HfTiN2 (P4/mmm), -1% biaxial strain in the (001) plane / revPBE / density of states within about 0.2 eV of the Fermi level: 0.427 states/eV per atom / mean Fermi velocity: 7.025 10⁵ m/s / energy relative to the unstrained cell: 4.374 meV/atom / mean in-plane stress, positive in tension: -6.317 GPa